Computed values

Li7Sb [P-6m2]
functional: HSE06
volume: 18.7 A^3/atom